DFT results

- reaction CH₃OH* → CH₂OH* + H* on Ru(0001) precovered with 2.9 TMM per nm², 1.02 nm² cell, tmm: trimethylenemethane: optB88-vdW//rev-vdW-DF2 (remark: not checked against measurements) reaction energy at infinite separation of the adsorbed species 0.39 eV